First-principles data

Au, (311) facet, film 11.1 angstroms in thickness | DFT-PBE (remark: doubtful: it includes the strain energy of another functional's geometry) | surface energy σ 0.9 J m⁻² [experiment: Au (Fm-3m): mean surface energy 1.39 J/m² (at melting point)]
Co2NiCu2 in Immm, (001) surface, 12.4 Å film | DFT-r2SCAN (remark: doubtful: it includes the strain energy of another functional's geometry) | surface energy σ 2.8 J m⁻²
Bh CoPt, (11-20) facet, film 9.4 angstroms in thickness | DFT (LDA) (remark: doubtful: it includes the strain energy of another functional's geometry) | surface energy σ 2.6 J m⁻²
Ir-Rh-Al compound IrRhAl2 in P4/mmm, #123, (110) facet, film 6.3 angstroms in thickness | PET-OMat-S (machine-learned potential) | surface energy σ 1.8 J m⁻²
AlN (aluminum nitride), (10-10) facet, film 13.5 angstroms in thickness | PBEsol+D3(BJ) (remark: doubtful: it includes the strain energy of another functional's geometry) | surface energy σ 3.0 J m⁻²
chalcopyrite AlCuSe2, (110) facet, film 3.9 angstroms in thickness | DFT-PBEsol | surface energy σ 0.4 J m⁻²
theta-Al2O3, (110) facet, film 5.7 angstroms in thickness | DFT-PBEsol (remark: doubtful: it includes the strain energy of another functional's geometry) | surface energy σ 1.8 J m⁻² [experiment: Al2O3 (phase not stated): mean surface energy 0.905 J/m² (polycrystal)]
zinc-blende AlP in F-43m, (110) surface, 3.9 Å film | DFT-PBE | surface energy σ 0.7 J m⁻²
matlockite (ClFPb) in P4/nmm, #129, (100) facet, film 6.1 angstroms in thickness | revPBE (remark: doubtful: it includes the strain energy of another functional's geometry) | surface energy σ 0.2 J m⁻²
L12 NbRu3, (111) facet, film 9.0 angstroms in thickness | DFT-PBEsol (remark: doubtful: it includes the strain energy of another functional's geometry) | surface energy σ 2.5 J m⁻²
K-Hg compound KHg2 in Imma, #74, (110) facet, film 4.3 angstroms in thickness | PET-OMAD-S (machine-learned potential) | surface energy σ 0.3 J m⁻²
TiN (titanium nitride), (001) facet, film 6.3 angstroms in thickness | DFT-PBE (remark: doubtful: it includes the strain energy of another functional's geometry) | surface energy σ 1.1 J m⁻²
Au-Cu-Sn compound AuCuSn2 in Imm2, #44, (010) facet, film 5.2 angstroms in thickness | DFT-r2SCAN (remark: doubtful: it includes the strain energy of another functional's geometry) | surface energy σ 1.0 J m⁻²
Tl-Pb compound Tl3Pb in P63/mmc, #194, (0001) facet, film 8.4 angstroms in thickness | rev-vdW-DF2 (remark: doubtful: it includes the strain energy of another functional's geometry) | surface energy σ 0.4 J m⁻²
ferroelectric LiTaO3 in R3c, (11-20) surface, 5.2 Å film | vdW-DF (remark: doubtful: it includes the strain energy of another functional's geometry) | surface energy σ 1.1 J m⁻²
Au-Cu compound AuCu2 in P-3m1, #164, (11-20) facet, film 5.6 angstroms in thickness | EAM (force field) | surface energy σ 1.6 J m⁻²